Simulation summary

At the HSE06+BSE level, KBe2BO3F2 (space group R32) ((10-10)-plane biaxial strain: -0.75%) shows a ground-state direct-exciton binding energy of 1.345 eV and a refractive index at 589 nm including excitonic effects of 1.556. Experiment gives unstrained KBe2BO3F2 (R32) a refractive index of 1.487 (at 400 nm, in the basal plane).

At the HSE06+BSE level, K2HfTeO6 (space group Fm-3m) (under uniaxial strain of +2.4% in the [001] direction) shows a ground-state direct-exciton binding energy of 0.634 eV and a refractive index at 589 nm including excitonic effects of 2.039.

At the HSE06+BSE level, Rb2PbZnF6 (space group Fm-3m) (cell parameters taken from Rb2CdZnF6) shows a ground-state direct-exciton binding energy of 1.246 eV, an E_opt (first bright exciton) of 4.927 eV and a refractive index at 589 nm including excitonic effects of 1.733.

At the G0W0+BSE level, Cs2TlGaCl6 (space group Fm-3m) shows a ground-state direct-exciton binding energy of 0.816 eV, an E_opt (first bright exciton) of 4.545 eV and a refractive index at 589 nm including excitonic effects of 1.879.

According to G0W0+BSE, NaAgF2 (space group P21/m) (+2% uniaxial strain along [100], other dimensions held) has a ground-state direct-exciton binding energy of 1.348 eV, an E_opt (first bright exciton) of 3.190 eV and a refractive index at 589 nm including excitonic effects of 1.650.

According to G0W0+BSE, Na2MgC2O6 (space group R-3m) has a ground-state direct-exciton binding energy of 2.313 eV and a refractive index at 589 nm including excitonic effects of 1.597. In experiments on Na2MgC2O6 (eitelite, R-3), the refractive index is 1.45 (at 589 nm, along c).

At the HSE06+BSE level, AuAsO4 (space group I-4) shows a ground-state direct-exciton binding energy of 1.810 eV and an E_opt (first bright exciton) of 2.213 eV.

At the HSE06+BSE level, Sc2O2S (space group P-3m1) shows a ground-state direct-exciton binding energy of 0.353 eV, an E_opt (first bright exciton) of 3.775 eV and a refractive index at 589 nm including excitonic effects of 2.530.

According to HSE06+BSE, Cs3ScF6 (space group I4/m) has a ground-state direct-exciton binding energy of 2.545 eV, an E_opt (first bright exciton) of 6.367 eV and a refractive index at 589 nm including excitonic effects of 1.571.

At the HSE06+BSE level, ScGaAl2N4 (space group P3m1) shows a ground-state direct-exciton binding energy of 0.352 eV, an E_opt (first bright exciton) of 3.956 eV and a refractive index at 589 nm including excitonic effects of 2.416.

According to G0W0+BSE, tetragonal KN3 (space group I4/mcm) has a ground-state direct-exciton binding energy of 3.018 eV, an E_opt (first bright exciton) of 6.950 eV and a refractive index at 589 nm including excitonic effects of 1.602.

At the HSE06+BSE level, Li2CaI4 (space group C2/m) shows a ground-state direct-exciton binding energy of 0.827 eV, an E_opt (first bright exciton) of 4.683 eV and a refractive index at 589 nm including excitonic effects of 2.021.

At the HSE06+BSE level, CaHe2TiF6 (space group Fm-3m) shows a ground-state direct-exciton binding energy of 3.688 eV, an E_opt (first bright exciton) of 4.603 eV and a refractive index at 589 nm including excitonic effects of 1.569.

At the HSE06+BSE level, LiFeF4 (space group Cmmm) shows a ground-state direct-exciton binding energy of 1.870 eV, an E_opt (first bright exciton) of 2.714 eV and a refractive index at 589 nm including excitonic effects of 1.679.

At the G0W0+BSE level, BaCaScTaO6 (space group F-43m) shows a ground-state direct-exciton binding energy of 0.470 eV and a refractive index at 589 nm including excitonic effects of 2.150.

According to HSE06+BSE, SrLa2SnO6 (space group R-3) (under uniaxial strain of -4.5% in the [11-20] direction) (remark: doubtful) has a ground-state direct-exciton binding energy of 0.682 eV, an E_opt (first bright exciton) of 5.332 eV and a refractive index at 589 nm including excitonic effects of 2.095.